Simulation summary

Within r2SCAN+rVV10, a loss peak (mostly the O-H stretch of weakly hydrogen-bonded OH bonded to Si; the higher in wavenumber of 2 such) in the infrared difference spectrum (after less before, reacting groups only, field normal to the surface, 20 cm-1 line width) of the step O-H* + SiMe3(OMe) → O-SiMe2(OMe)* + CH4 on α-cristobalite SiO2(101) with a single-silanol density of 4.9 nm⁻² (1.6 nm² cell) (remark: such values missed their lab check in r2SCAN+rVV10; the product may have lower forms) is found to have a harmonic wavenumber of 3772 cm-1.